Calculated properties

1. 4H-SiC (space group P63mc), Ti on Si's site next to interstitial F, 4H polytype, charge 0, spin 1/2, on the quasi-cubic site of Si, about Cs symmetry, nucleus: C with 4 Si at 1.88 to 1.90 Å, 5.05 Å from the atom with the most spin: r2SCAN on HSE06 geometries (remark: this charge is never the stable one; in a test radical the isotropic part was over 25% off the all-electron value) isotropic ¹³C hyperfine coupling constant 16.4 MHz, axial component b of the carbon-13 hyperfine tensor (A∥ = a + 2b) 1.02 MHz
2. C (space group Fd3̄m), Ir_C defect, charge 0, spin 1/2, about C3v symmetry, nucleus: C with 4 C at 1.50 to 1.56 Å and 1 Ir at 2.50 Å, 2.5 Å from the atom with the most spin, mean of 3 alike: HSE06 isotropic ¹³C hyperfine coupling constant -15.7 MHz, axial component b of the carbon-13 hyperfine tensor (A∥ = a + 2b) 0.72 MHz, Voronoi atomic spin population ρ 0.002 electrons, atomic s spin population ρs (PAW sphere) -0.002 electrons, atomic p spin population ρp (PAW sphere) -0.010 electrons